Calculated properties

Crystal; Case; Method; Remark; Lower estimate of log10 of the relative uptake rate, Ru(0001) vs. Al2O3, at T = 150 °C; Upper limit of the log10 uptake-rate ratio Ru(0001)/Al2O3 at 150 °C
Ru(0001) (clean) vs. a-Al2O3 (7.2 OH nm⁻²); "initial uptake of tricarbonyl(trimethylenemethane)ruthenium after the inhibitor bis(dimethylamino)dimethylsilane (100 Pa; a layer with a one-molecule gap in each cell wherever it stays), precursor at 10 Pa"; transition-state theory on optB88-vdW//r2SCAN+rVV10 (no better than guessing on published processes); "r2SCAN+rVV10 missed its lab check on sticking probabilities; first steps on ideal surfaces, not a film's selectivity; one patch of a glass that a learned potential made; the limits are for a further step that takes 1 s or no time; the slab has a lower form; this approach missed its lab check on selectivity; uptake on Ru(0001) may be too high"; 3.3; 11.9